Simulation summary

With r²SCAN + T-matrix and Boltzmann transport, we obtain for the point defect $\mathrm{Ga_{Si}}$ in 4H-SiC (4H polytype, Si(h) site, q = -1, no phonon-carrier scattering, defect concentration 1×10²⁰ cm⁻³, directionally averaged) (remark: this method missed its lab check on dopants that give free carriers; the defect's scattering is probably a little low) a phonon thermal conductivity at 300 K with mean free paths limited to 20 nm by boundary scattering of 25.8 W/(m K), a phonon thermal conductivity at 300 K with mean free paths limited to 100 nm by boundary scattering of 56.1 W/(m K) and a phonon thermal conductivity at 300 K with mean free paths limited to 1000 nm by boundary scattering of 103 W/(m K).